According to DFT-r2SCAN, Ag1 Ba2 O5 Ta1 (P2$_1$/m) has a total magnetic moment per atom of 0.00 μ_B/atom. At the DFT-r2SCAN level, Cs$_2$Cm$_2$O$_5$ (C2/m) (remark: the magnetic order is undecided) shows a largest site-resolved magnetic moment of 6.28 μ_B, a magnetic polarization J of 0.00 T, an absolute DOS spin polarization at E$_F$ of 0.00 % and an energy of the lowest non-ferromagnetic order relative to the ferromagnetic state of -14 meV per magnetic atom. According to r2SCAN+rVV10, Bi1 In3 Te6 (R$\bar{3}$m) has an atomic volume of 31.8 Å³ per atom. According to DFT-r2SCAN, the (010) surface of Pd2TiO6 (P42/mnm) has a specific surface energy of 1.56 J m-2.